DFT results

In4Ga2Se5S (P3m1); HSE06+D3; lattice constant a 3.901 Å; density 5.130 g/cm³; mean distance to the nearest neighbour 2.559 Å; shortest distance from S to its first shell of neighbours 2.520 Å; longest distance from S to its first shell of neighbours 2.520 Å
NaBSe₂ (I4̄2d, No. 122), same cell size and shape as AgBSe₂; HSE; calculated smallest direct gap 3.607 eV
V₂ReS₆ (Cm, No. 8); vdW-DF-C09; density of states within about 0.2 eV of the Fermi level 0.418 states/eV per atom
TiV₂NiSi₂ (R3̄m, No. 166), -4.5% biaxial (0001) strain at constant perpendicular cell length; r²SCAN; energy relative to the unstrained cell 61.19 meV/atom; mean in-plane stress, positive in tension -15.16 GPa